Simulation summary

1. bare (0001) surface of α-Al2O3, C atom (bonded to 3 H and O) of intact adsorbed SiMe3(OMe), adsorbed at an areal density of 0.73/nm²: PBEsol ΔSCF on r2SCAN+rVV10 geometries (remark: its lab check passed, but had no case like this; at best metastable, as a reacted form is lower) C 1s XPS peak position on a binding-energy scale zeroed at the adsorbate-free surface's vacuum level and calibrated with one measured line 292.09 eV
2. Ru(0001)-p(2×2)-O (θ = 1/4, hcp sites), C atom (in C5O5W; bonded to O and W, and to 3 Ru of the surface; one of 2 alike) of reacted W(CO)6 (split into C5O5W (on Ru) and CO (on Ru)), adsorbed at an areal density of 0.99/nm²: RPBE ΔSCF on r2SCAN+rVV10 geometries (remark: its lab check passed, but had no case like this; other products may be lower) C 1s core-electron binding energy (CEBE) from E_F on a scale anchored to one measured line 285.35 eV
3. hydroxylated m-ZrO2(-111) at a bridging OH coverage of 4.5 nm⁻², C atom (in C6H18HfN3; bonded to 3 H and N; one of 6 alike) of the adsorbed product of the step O-H* + Hf(NMe2)4 → O-Hf(NMe2)3* + HNMe2, adsorbed at an areal density of 0.75/nm²: HSE06 ΔSCF on r2SCAN+rVV10 geometries (remark: its lab check passed, but had no case like this; the product may have lower forms) C 1s XPS peak position on a binding-energy scale zeroed at the adsorbate-free surface's vacuum level and calibrated with one measured line 290.11 eV
4. gaseous hydridodimethylaluminium (AlHMe2), C atom (bonded to 3 H and Al; one of 2 alike), isolated molecule: PBEsol ΔSCF on r2SCAN+rVV10 geometries (remark: its lab check passed, but lacked some of these elements) C 1s ionization potential (IP, relative to vacuum, aligned to one experimental line) 289.75 eV, C 1s binding energy shift relative to C bonded to 4 H in gas-phase CH4 -1.09 eV